amorphous In-Ga-Zn oxide (In:Ga:Zn = 1:4:1), O atom (neighbours Ga at 1.95 Å (which has 5 O), Ga at 2.10 Å (5 O), In at 2.14 Å (5 O), In at 2.17 Å (6 O); 2.45 Å from the defect) at an O vacancy (charge 0; the missing O was bonded to 1 In, 2 Ga and 1 Zn; nearest metals Ga at 1.5 Å, Zn at 1.7 Å, Ga at 2.3 Å, In at 2.3 Å and Ga at 3.5 Å) by r2SCAN with half a core hole (remark: such values missed their lab check; a learned potential made the glass) => shift in the O K-edge absorption threshold with respect to the same atom without the defect -0.11 eV, O K-edge XANES centroid shift (same atom, with defect minus without) -0.24 eV
a single Ti adatom on monolayer MoTe2, unreacted with the surface by HSE06+D3(BJ)//r2SCAN+rVV10 (remark: the same calculation in r2SCAN+rVV10 missed its lab check) => binding energy relative to the free atom (positive = bound) 1.98 eV
molybdenum monophosphide in P-6m2, free-standing 0.65 nm thick (11-20) film, 4-atomic-layer slab, ordered N adsorption on the top side at a coverage of 5.6 × 10¹⁴ atoms/cm² by PBEsol on rescaled r2SCAN geometries (remark: functionals differ widely on its moments) => DOS at EF per conductor atom 0.983 states/(eV atom)
reaction Ru(C6H6)(tmm)* → Ru(cyclo[CCHCHCHCHCH])(tmm)* + H* on Ru(0001) precovered with 10.1 O per nm², 1.59 nm² cell, tmm: trimethylenemethane by optB88-vdW//rev-vdW-DF2 (remark: the same calculation in rev-vdW-DF2 missed its lab check on clean surfaces' barriers) => barrier height from the adsorbed reactant to the transition state 1.01 eV, difference in gas-referenced transition-state energy between the covered and clean surfaces (covered − clean) 0.66 eV
amorphous 1:3:6 indium-gallium-zinc oxide, O atom (neighbours Zn at 1.90 Å (which has 4 O), Zn at 1.92 Å (4 O), Zn at 1.96 Å (4 O), Zn at 2.34 Å (4 O); 2.35 Å from the defect) at an O vacancy (charge 0; the missing O was bonded to 1 Ga and 3 Zn; nearest metals Zn at 1.5 Å, Ga at 1.6 Å, Zn at 2.0 Å, Zn at 2.7 Å and Zn at 3.5 Å), 1 eV line broadening, absolute energy scale set by the measured peak of ZnO by LAK with a full core hole on r2SCAN geometries (remark: not checked against measurements; a learned potential made the glass) => O K-edge XANES peak height (absolute cross section, peak 1 of 4) 1.02 Mb, X-ray absorption cross-section σ at the 2nd of 4 O K-edge peaks 0.72 Mb, O K-edge absorption cross section at the 3rd of 4 peaks 0.44 Mb, cross section at the 4th of 4 maxima in the O K-edge XANES 0.49 Mb
β-gallium sesquioxide in C2/m, complex of a substitutional beryllium impurity at the gallium site and a substitutional indium impurity at the gallium site, charge 0, spin 1/2, on the Ga site with 4 O at a mean 1.84 Å and the Ga site with 6 O at a mean 2.00 Å, about C1 symmetry, nucleus: Ga with 4 O at 1.83 to 1.87 Å, 3.15 Å from the atom with the most spin by DD-PBE0 on HSE06 geometries => ⁶⁹Ga quadrupolar coupling constant CQ 21.5 MHz, ∫(ρ↑ − ρ↓) dV over the atom's Voronoi cell -0.001 electrons
PF3-precovered Ir(111) (2.9 PF3 per nm²) with adsorbed HCOOH, 1.03 nm² surface supercell by rev-vdW-DF2 => shortest adsorbate-to-substrate O–Ir bond distance 2.18 Å, longest intra-adsorbate O-C bond length 1.30 Å, r(C–H) within the adsorbate 1.10 Å, r(O–H) within the adsorbate 1.02 Å
HBr adsorbed on the hydroxylated monoclinic ZrO2 (001) surface (7.5 bridging OH/nm²), molecularly adsorbed at 0.93 per nm² by r2SCAN+rVV10 (remark: not checked against measurements; at best metastable, as a reacted form is lower in r2SCAN+rVV10) => adsorption energy E_ads (negative = exothermic) -0.41 eV